DFT results

With r²SCAN, we obtain for CsRbH2Cl4 (I422, tetragonal) a static permittivity of 8.1.
Calculations on Sc2YN3 (Pmmn) with B1WC (remark: doubtful) yield a computed smallest direct gap of 0.897 eV.
With rVV10, we obtain for NS (P2_1/c, monoclinic) (at 6 GPa) (remark: doubtful: a label or description may not fit the structure that was computed) a lowest optical phonon at the zone centre (negative if imaginary) of 129.4 cm⁻¹.
Calculations on Ga3AlN4 (I-42m, tetragonal) ([001] axis strained uniaxially by -1.5%) with r²SCAN yield a mean transverse strain of 0.544 %.
With PBEsol, we obtain for WPdNi2Ge2 (P4mm, tetragonal) a density of states within about 0.2 eV of the Fermi level of 0.772 states/eV per atom, a shear modulus (Hill average) of 59.80 GPa, a Young's modulus (Hill average) of 163.7 GPa, an elastic constant C11 of 251.1 GPa, an elastic constant C12 of 180.4 GPa and an elastic constant C13 of 175.1 GPa.
With HSE06, we obtain for MnTe (Cmc2_1, orthorhombic) (+2.4% biaxial (100) strain at constant perpendicular cell length) a net moment of 0.00 μB/atom.
Calculations on beta-Ge3N4 (P63/m) (at 10 GPa) with HSE06 yield a computed band gap of 4.35 eV.
With mBEEF, we obtain for anti-ThCr2Si2-type La2BiO2 (+3.38% [001]/[100] shear strain) a density of states within about 0.2 eV of the Fermi level of 0.153 states/eV per atom.